DFT results

A C atom (in C2H4O; bonded to H, O and C, and to O of the surface) of reacted MeCHO (inserted into a surface Si-O bond) on a-SiO2 with F coverage of 4.1 nm⁻² (at a coverage of 0.69/nm²) was studied in PBEsol ΔSCF on r2SCAN+rVV10 geometries (remark: its lab check passed, but had no case like this; one small patch, and a learned potential made the glass; the surface is metastable, as it has a lower form; other products may be lower), where its C 1s BE (vs. E_vac of the adsorbate-free surface, one-point calibration to experiment) equals 294.34 eV.